Calculated properties

Q: What does PBEsol give for rhombohedral Mo3N2 [R-3m]?
A: The density is 9.53 g/cm³, the energy above competing phases is 6 meV/atom and the states at Fermi level is 0.53 per eV per atom.

Q: What does r2SCAN give for hexagonal ScNi6As4 [P-6m2]?
A: The density is 7.91 g/cm³, the energy above competing phases is 53 meV/atom, the cohesive energy is 4.41 eV/atom and the states at Fermi level is 0.46 per eV per atom.

Task: estimate the r2SCAN+rVV10 result for orthorhombic SrZrTe3 [Pnma].
Answer: density 5.85 g/cm³, energy above competing phases 57 meV/atom, cohesive energy 4.48 eV/atom and states at Fermi level 0.05 per eV per atom

Q: What does r2SCAN give for orthorhombic TiCoAs [Pnma]?
A: The density is 7.58 g/cm³, the energy above competing phases is 95 meV/atom, the cohesive energy is 4.84 eV/atom and the states at Fermi level is 0.19 per eV per atom.

Task: estimate the r2SCAN+rVV10 result for monoclinic BaB2S4 [Cc].
Answer: density 3.25 g/cm³, energy above competing phases -21 meV/atom and cohesive energy 5.04 eV/atom

Q: What does r2SCAN+rVV10 give for trigonal ScInTe3 [P3m1]?
A: The density is 5.41 g/cm³, the energy above competing phases is 17 meV/atom and the cohesive energy is 3.79 eV/atom.

Task: estimate the HSEsol result for monoclinic Li24Nb7WO32 [Cm].
Answer: density 4.36 g/cm³ and energy above competing phases 13 meV/atom

Task: estimate the r2SCAN result for melilite-type Sr2MnGe2OS6.
Answer: density 3.43 g/cm³, energy above competing phases -34 meV/atom and cohesive energy 4.40 eV/atom
In the lab, Sr2MnGe2OS6 (P-421m) shows a density of 3.45 g/cm³ (tetragonal, calculated from lattice parameters, X-ray).

Q: What does HSEsol give for Cs16Ag8BiSc7Br48 [Fm-3m]?
A: The density is 4.67 g/cm³ and the energy above competing phases is 4 meV/atom.

Q: What does r2SCAN+rVV10 give for orthorhombic CuMgInTe3 [C222]?
A: The density is 5.23 g/cm³, the energy above competing phases is 18 meV/atom and the cohesive energy is 3.23 eV/atom.

Q: What does HSE06 give for Ba8La15CrO32 [R-3m]?
A: The density is 5.58 g/cm³ and the energy above competing phases is 35 meV/atom.

Q: What does vdW-DF3-opt2 give for rhombohedral GaTe [R-3m]?
A: The density is 5.35 g/cm³ and the energy above competing phases is 9 meV/atom.
Experiment gives GaTe (monoclinic, C2/m) a density of 5.44 g/cm³.

Task: estimate the r2SCAN result for tetragonal LiLuF4 [I41/a].
Answer: density 6.24 g/cm³, energy above competing phases -23 meV/atom and cohesive energy 5.58 eV/atom
When LiLuF4 (I41/a) is measured, the density is 6.19 g/cm³ (scheelite, single crystal).

Task: estimate the r2SCAN+rVV10 result for Rb2PbO3 [Cmc21].
Answer: density 5.91 g/cm³, energy above competing phases -42 meV/atom and cohesive energy 3.62 eV/atom
In the lab, Rb2PbO3 (Pnma) shows a density of 5.84 g/cm³ (single crystal, X-ray density, X-ray diffraction).

Task: estimate the r2SCAN result for NaGdO2 [R-3m].
Answer: density 6.17 g/cm³, energy above competing phases 22 meV/atom and cohesive energy 5.63 eV/atom

Q: What does r2SCAN give for tetragonal Zn2TeS [I-42d]?
A: The density is 5.09 g/cm³, the energy above competing phases is 39 meV/atom and the cohesive energy is 2.77 eV/atom.

Q: What does r2SCAN give for tetragonal LaCuOSe [P4/nmm]?
A: The density is 6.81 g/cm³, the energy above competing phases is -41 meV/atom and the cohesive energy is 5.52 eV/atom.

Task: estimate the r2SCAN result for Heusler Co2FeSn.
Answer: density 9.17 g/cm³, energy above competing phases 59 meV/atom, cohesive energy 4.40 eV/atom and states at Fermi level 0.14 per eV per atom

Q: What does r2SCAN+rVV10 give for Li2TeS3 [P21/c]?
A: The density is 3.28 g/cm³, the energy above competing phases is -55 meV/atom and the cohesive energy is 3.29 eV/atom.

Q: What does r2SCAN give for orthorhombic SbO2 [Pnna]?
A: The density is 6.46 g/cm³ and the cohesive energy is 4.24 eV/atom.
As measured, SbO2 (phase not stated) has a density of 6.695 g/cm³ (specific gravity) and a cohesive energy of 4.1853 eV per atom (0 K).

Task: estimate the r2SCAN+rVV10 result for CaPbO2 [Pmmn].
Answer: density 6.25 g/cm³, energy above competing phases 202 meV/atom and cohesive energy 4.83 eV/atom

Q: What does r2SCAN give for rhombohedral Zn2In2O5 [R3m]?
A: The density is 6.30 g/cm³, the energy above competing phases is 94 meV/atom and the cohesive energy is 4.10 eV/atom.

Q: What does r2SCAN+rVV10 give for CuZn2GaSe4 [I-4]?
A: The density is 5.48 g/cm³ and the cohesive energy is 3.36 eV/atom.

Q: What does r2SCAN give for tetragonal Ag2ZnGeTe4 [I-4]?
A: The density is 5.87 g/cm³, the energy above competing phases is -11 meV/atom and the cohesive energy is 2.74 eV/atom.